When Sn5SiGe4 in Cm is calculated with mBEEF (remark: doubtful: it includes the strain energy of another functional's geometry), the mixing energy relative to SnGe and SnSi in the Cm structure is 4.658 meV atom⁻¹.